Simulation summary

formula & case & method & remark & ΔG°(25 °C) [kJ/mol] \\
\hline
aqueous conversion of [Au(C2H6NO)(H2O)2]²⁺ (square planar, singlet, ligand bound by 1 alcohol O and 1 amine N) to [Au(C2H7NO)(OH)(H2O)2]²⁺ (square planar, singlet, ligand bound by 1 amine N, protonated at alcohol O) & balanced by liquid water; ligand, in any protonation state: ethanolamine & ωB97M-V/SMD//B3LYP-D4 with 12 explicit outer waters and a learned potential's vibrations & not checked against measurements; unsure by about 10 kJ/mol & 12.0 \\
aqueous conversion of [CoBr2(H2O)4] (octahedral, quartet) to [CoBr2(H2O)2] (tetrahedral, quartet) & any H2O consumed or released counted as liquid water & r2SCAN-D4/SMD//B3LYP-D4 with no outer waters & not checked against measurements & -2.9 \\
aqueous conversion of [Sn(C6H4O2)2]²⁻ (distorted seesaw, singlet, ligand bound by 4 phenolic O) to [Sn(C6H4O2)2(H2O)]²⁻ (seesaw, singlet, ligand bound by 3 phenolic O) & balanced by liquid water; ligand, in any protonation state: catecholate & r2SCAN-D4/SMD//B3LYP-D4 with no outer waters & not checked against measurements & 27.9 \\
aqueous conversion of [Ce(C6H5O3)(H2O)6]²⁺ (dodecahedral, doublet, ligand bound by 1 carbonyl O and 1 phenolic O) to [Ce(C6H5O3)(H2O)7]²⁺ (dodecahedral, doublet, ligand bound by 1 phenolic O) & balanced by liquid water; ligand, in any protonation state: maltolate & LC-ωPBE-D3(BJ)/SMD//B3LYP-D4 with no outer waters & not checked against measurements & 24.6 \\
aqueous conversion of [Hf(H2PO4)2(H2O)6]²⁺ (dodecahedral, singlet, ligand bound by 2 phosphoryl O, protonated at phosphoryl O ×4) to [Hf(H2PO4)2(H2O)5]²⁺ (square antiprismatic, singlet, ligand bound by 3 phosphoryl O, protonated at phosphoryl O ×4) & balanced by liquid water; ligand, in any protonation state: phosphate & ωB97M-V/SMD//B3LYP-D4 with no outer waters & not checked against measurements & 2.5 \\
the aqueous conversion of [Pb(C6H4O7)(H2O)]²⁻ (distorted seesaw, singlet, ligand bound by 1 alcohol O and 2 carboxyl O) to [Pb(C6H4O7)]²⁻ (trigonal pyramidal, singlet, ligand bound by 1 alcohol O and 2 carboxyl O) & balanced by liquid water; ligand, in any protonation state: citrate & ωB97M-V/SMD//B3LYP-D4 with no outer waters & not checked against measurements & -2.3 \\
aqueous conversion of [Cd(C2H3O2)(OH)(H2O)3] (distorted trigonal bipyramidal, singlet, ligand bound by 1 carboxyl O) to [Cd(C2H3O2)(OH)(H2O)] (tetrahedral, singlet, ligand bound by 2 carboxyl O) & balanced by liquid water; ligand, in any protonation state: acetate & r2SCAN-D4/SMD//B3LYP-D4 with no outer waters & not checked against measurements & 4.9 \\
the aqueous conversion of [Co(C2H3O2)(OH)(H2O)4]⁺ (octahedral, singlet, ligand bound by 1 carboxyl O) to [Co(C2H3O2)(OH)(H2O)3]⁺ (octahedral, quintet, ligand bound by 2 carboxyl O) & balanced by liquid water; ligand, in any protonation state: acetate & r2SCAN-D4/SMD//B3LYP-D4 with no outer waters & not checked against measurements & 9.0 \\
aqueous conversion of [RuO2(H2PO4)(OH)(H2O)] (trigonal bipyramidal, singlet, ligand bound by 1 phosphoryl O, protonated at phosphoryl O ×2) to [RuO(HPO4)(OH)2] (square pyramidal, singlet, ligand bound by 2 phosphoryl O, protonated at phosphoryl O) & balanced by liquid water; ligand, in any protonation state: phosphate & PBE0-D3(BJ)/SMD//B3LYP-D4 with no outer waters & not checked against measurements; a closed shell was kept, though an open one is lower & 5.2 \\
aqueous conversion of [Au(C2H3N3)2(H2O)2]³⁺ (square planar, singlet, ligand bound by 2 ring N, protonated at ring N ×2) to [Au(C2H3N3)(C2H4N3)(OH)(H2O)]³⁺ (square planar, singlet, ligand bound by 2 ring N, protonated at ring N ×3) & balanced by liquid water; ligand, in any protonation state: 1,2,4-triazole & LC-ωPBE-D3(BJ)/SMD//B3LYP-D4 with no outer waters & not checked against measurements & -1.1 \\
aqueous conversion of [Co(C2H7NO)2(H2O)2]³⁺ (octahedral, singlet, ligand bound by 2 alcohol OH and 2 amine N, protonated at coordinated alcohol O ×2) to [Co(C2H7NO)2(H2O)4]³⁺ (octahedral, singlet, ligand bound by 2 amine N, protonated at alcohol O ×2) & balanced by liquid water; ligand, in any protonation state: ethanolamine & LC-ωPBE-D3(BJ)/SMD//B3LYP-D4 with no outer waters & not checked against measurements & 50.1 \\
aqueous conversion of [Zn(C7H3NO4)(H2O)4] (octahedral, singlet, ligand bound by 1 carboxyl O and 1 ring N) to [Zn(C7H3NO4)(H2O)3] (trigonal bipyramidal, singlet, ligand bound by 1 carboxyl O and 1 ring N) & balanced by liquid water; ligand, in any protonation state: dipicolinate & ωB97M-V/SMD//B3LYP-D4 with no outer waters & not checked against measurements & -0.3 \\
aqueous conversion of [WO(C2H3O2)(OH)2(H2O)2] (distorted octahedral, doublet, ligand bound by 1 carboxyl O) to [WO(C2H4O2)(OH)3] (trigonal bipyramidal, doublet, ligand bound by 1 carboxyl O, protonated at carboxyl O) & balanced by liquid water; ligand, in any protonation state: acetate & LC-ωPBE-D3(BJ)/SMD//B3LYP-D4 with no outer waters & not checked against measurements & 8.9 \\
aqueous conversion of [Hf(C4H2O4)(OH)2(H2O)5] (dodecahedral, singlet, ligand bound by 1 carboxyl O) to [Hf(C4H2O4)(OH)2(H2O)2] (octahedral, singlet, ligand bound by 2 carboxyl O) & balanced by liquid water; ligand, in any protonation state: maleate & ωB97M-V/SMD//B3LYP-D4 with no outer waters & not checked against measurements & -34.8 \\
aqueous conversion of [TiCl3(OH)2(H2O)]²⁻ (distorted octahedral, doublet) to [TiCl3(OH)2]²⁻ (trigonal bipyramidal, doublet) & any H2O consumed or released counted as liquid water & ωB97M-V/SMD//B3LYP-D4 with no outer waters & not checked against measurements & -9.8 \\
aqueous conversion of [Ni(HO2)(H2O2)(O2)(H2O)3] (octahedral, quartet, ligand bound by 2 O and 1 OH, protonated at O ×2 and coordinated O) to [Ni(HO2)(H2O2)(O2)(H2O)2] (square pyramidal, doublet, ligand bound by 2 O and 1 OH, protonated at O ×2 and coordinated O) & balanced by liquid water; ligand, in any protonation state: peroxide & PBE0-D3(BJ)/SMD//B3LYP-D4 with no outer waters & not checked against measurements; a ligand is largely a radical, so the oxidation state is only formal & 23.7 \\
aqueous conversion of [Fe(CH2N5)(OH)(H2O)4] (octahedral, quintet, ligand bound by 1 ring N) to [Fe(CH2N5)(OH)(H2O)3] (trigonal bipyramidal, quintet, ligand bound by 1 ring N) & balanced by liquid water; ligand, in any protonation state: 5-aminotetrazolate & ωB97M-V/SMD//B3LYP-D4 with 12 explicit outer waters and a learned potential's vibrations & not checked against measurements; unsure by about 10 kJ/mol & 0.0 \\
aqueous conversion of [Hg(C3H2O4)(OH)(H2O)]⁻ (T-shaped, singlet, ligand bound by 1 carboxyl O) to [Hg(C3H3O4)(OH)2]⁻ (T-shaped, singlet, ligand bound by 1 carboxyl O, protonated at carboxyl O) & balanced by liquid water; ligand, in any protonation state: malonate & r2SCAN-D4/SMD//B3LYP-D4 with no outer waters & not checked against measurements & 6.1 \\
aqueous conversion of [Ce(SO3)(H2O)7]⁺ (capped square antiprismatic, doublet, ligand bound by 2 O) to [Ce(SO3)(H2O)6]⁺ (dodecahedral, doublet, ligand bound by 2 O) & balanced by liquid water; ligand, in any protonation state: sulfite & r2SCAN-D4/SMD//B3LYP-D4 with no outer waters & not checked against measurements; Ce's f orbital was held fixed, which can move it by several kJ/mol & 0.8 \\
aqueous conversion of [Ti(C6H4O2)(H2O)4]⁺ (octahedral, doublet, ligand bound by 2 phenolic O) to [Ti(C6H5O2)(OH)(H2O)4]⁺ (octahedral, doublet, ligand bound by 1 phenolic O, protonated at phenolic O) & balanced by liquid water; ligand, in any protonation state: catecholate & LC-ωPBE-D3(BJ)/SMD//B3LYP-D4 with no outer waters & not checked against measurements & 12.5 \\
aqueous conversion of [Sr(C4H4O6)(OH)(H2O)5]⁻ (distorted pentagonal bipyramidal, singlet, ligand bound by 1 carboxyl O, protonated at alcohol O ×2) to [Sr(C4H4O6)(OH)(H2O)3]⁻ (capped trigonal prismatic, singlet, ligand bound by 2 alcohol OH and 1 carboxyl O, protonated at coordinated alcohol O ×2) & balanced by liquid water; ligand, in any protonation state: L-tartrate & PBE0-D3(BJ)/SMD//B3LYP-D4 with no outer waters & not checked against measurements & 0.3 \\
aqueous conversion of [Bi(C2H7NO)(OH)(H2O)3]²⁺ (pentagonal pyramidal, singlet, ligand bound by 1 alcohol OH and 1 amine N, protonated at coordinated alcohol O) to [Bi(C2H6NO)(H2O)5]²⁺ (pentagonal bipyramidal, singlet, ligand bound by 1 alcohol O and 1 amine N) & balanced by liquid water; ligand, in any protonation state: ethanolamine & ωB97M-V/SMD//B3LYP-D4 with 12 explicit outer waters and a learned potential's vibrations & not checked against measurements; unsure by about 10 kJ/mol & 6.0 \\
aqueous conversion of [Hf(C2O4)2(OH)2(H2O)]²⁻ (pentagonal bipyramidal, singlet, ligand bound by 4 carboxyl O) to [Hf(C2O4)2(OH)2]²⁻ (octahedral, singlet, ligand bound by 4 carboxyl O) & balanced by liquid water; ligand, in any protonation state: oxalate & ωB97M-V/SMD//B3LYP-D4 with no outer waters & not checked against measurements & -1.8 \\
aqueous conversion of [Co(C2H4NO2)3]⁻ (octahedral, quartet, ligand bound by 3 amine N and 3 carboxyl O) to [Co(C2H4NO2)3]⁻ (square pyramidal, doublet, ligand bound by 3 amine N and 2 carboxyl O) & ligand, in any protonation state: glycinate & r2SCAN-D4/SMD//B3LYP-D4 with no outer waters & not checked against measurements & 41.6 \\
aqueous conversion of [La(C3H2O4)2(H2O)7]⁻ (tricapped trigonal prismatic, singlet, ligand bound by 2 carboxyl O) to [La(C3H2O4)2(H2O)6]⁻ (tricapped trigonal prismatic, singlet, ligand bound by 3 carboxyl O) & balanced by liquid water; ligand, in any protonation state: malonate & r2SCAN-D4/SMD//B3LYP-D4 with no outer waters & not checked against measurements & 2.0 \\
the aqueous conversion of [Cu(H2PO4)3(H2O)2]⁻ (square pyramidal, doublet, ligand bound by 3 phosphoryl O, protonated at phosphoryl O ×6) to [Cu(H2PO4)3(H2O)3]⁻ (octahedral, doublet, ligand bound by 2 phosphoryl O and 1 phosphoryl OH, protonated at coordinated phosphoryl O and phosphoryl O ×5) & balanced by liquid water; ligand, in any protonation state: phosphate & PBE0-D3(BJ)/SMD//B3LYP-D4 with no outer waters & not checked against measurements & 38.5 \\
the aqueous conversion of [Ru(C2H3O2)(OH)(H2O)4] (octahedral, singlet, ligand bound by 1 carboxyl O) to [Ru(C2H3O2)(OH)(H2O)3] (octahedral, singlet, ligand bound by 2 carboxyl O) & balanced by liquid water; ligand, in any protonation state: acetate & ωB97M-V/SMD//B3LYP-D4 with no outer waters & not checked against measurements & 8.6 \\
aqueous conversion of [Ru(NO3)(OH)3(H2O)2] (octahedral, triplet, ligand bound by 1 O) to [Ru(NO3)(OH)3(H2O)] (trigonal bipyramidal, singlet, ligand bound by 1 O) & balanced by liquid water; ligand, in any protonation state: nitrate & LC-ωPBE-D3(BJ)/SMD//B3LYP-D4 with no outer waters & not checked against measurements & -0.5 \\
the aqueous conversion of [WO2(C2H2O3)(OH)]⁻ (distorted square pyramidal, singlet, ligand bound by 1 alcohol O and 1 carboxyl O) to [WO(C2H2O3)(OH)3]⁻ (octahedral, singlet, ligand bound by 1 alcohol O and 1 carboxyl O) & balanced by liquid water; ligand, in any protonation state: glycolate & ωB97M-V/SMD//B3LYP-D4 with no outer waters & not checked against measurements & 21.5 \\
aqueous conversion of [TaO(C3H2O4)(OH)3]²⁻ (distorted octahedral, singlet, ligand bound by 2 carboxyl O) to [TaO(C3H2O4)(OH)3(H2O)]²⁻ (octahedral, singlet, ligand bound by 1 carboxyl O) & balanced by liquid water; ligand, in any protonation state: malonate & r2SCAN-D4/SMD//B3LYP-D4 with no outer waters & not checked against measurements & 21.4 \\
aqueous conversion of [Co(C2H2N3)(C2H3N3)(H2O)4]⁺ (octahedral, quartet, ligand bound by 2 ring N, protonated at ring N) to [Co(C2H3N3)2(OH)(H2O)]⁺ (tetrahedral, quartet, ligand bound by 2 ring N, protonated at ring N ×2) & balanced by liquid water; ligand, in any protonation state: 1,2,4-triazole & r2SCAN-D4/SMD//B3LYP-D4 with no outer waters & not checked against measurements & 15.5 \\
aqueous conversion of [VO(NH2OH)(H2O)4]²⁺ (distorted octahedral, doublet, ligand bound by 1 O on N, protonated at amine N) to [VO(NH2OH)(H2O)3]²⁺ (trigonal bipyramidal, doublet, ligand bound by 1 O on N, protonated at amine N) & balanced by liquid water; ligand, in any protonation state: hydroxylamine & LC-ωPBE-D3(BJ)/SMD//B3LYP-D4 with no outer waters & not checked against measurements & 7.9 \\